First-principles data

r²SCAN predicts that a Ga atom (bonded to 5 O; 3.91 Å from the defect) at interstitial H (charge -1; as H on metal; nearest metals Zn at 1.7 Å, Zn at 1.9 Å, In at 2.2 Å, Ga at 2.7 Å and Ga at 3.1 Å) in a-InGaZnO₄ model prepared by cooling at 3 K/ps (remark: not checked against measurements; a learned potential made the glass; usually not the lowest form at this charge; includes a lasting rearrangement of the glass; without the cell's charged background, about 0.2 eV higher per unit of positive charge; with the core hole its sign may differ) has a Ga 1s binding energy shift in the initial-state approximation, relative to the Ga mean in the pristine film of 0.13 eV and a Ga 1s binding energy shift in the initial-state approximation, relative to the same atom without the defect of 0.15 eV.